First-principles data

crystal	space group	functional	result
CsTlZn2Cl8 (cesium thallium zinc chloride)	R-3	HSE06	theoretical least direct gap 2.62 eV; theoretical band gap with spin-orbit coupling 2.55 eV; theoretical least direct gap with spin-orbit coupling 2.58 eV
MoCo3Ga2 intermetallic	P4/mmm	r²SCAN	absorption of a small sphere in water (400 to 700 nm) 12 μm²/μm³; absorption of a small sphere in water (700 to 1350 nm) 4.9 μm²/μm³
PSeS3	P21/c	r²SCAN+rVV10	bulk modulus 14 GPa
TaFeRuIr intermetallic	Pmmm	r²SCAN	log moment slope with log volume 1.48; hydrostatic bulk modulus 243 GPa
CeMn2Ge2	I4/mmm	r²SCAN	nearest neighbours (Mn–Ge) 2.54 Å; nearest neighbours (Ce–Ge) 3.20 Å
Y4C2Se	R-3m	r²SCAN+rVV10	formation energy -0.98 eV per atom
Heusler MgNi2In	-	r²SCAN	interband ε2 (3 eV) 14; interband ε2 (5 eV) 6.5
C24H30Fe4O14	P-1	r²SCAN+rVV10	elastic constant (C44) 29.2 GPa; elastic constant (C55) 12.0 GPa; elastic constant (C66) 15.4 GPa; elastic constant (C14) 1.5 GPa; elastic constant (C15) 4.4 GPa; elastic constant (C16) 2.0 GPa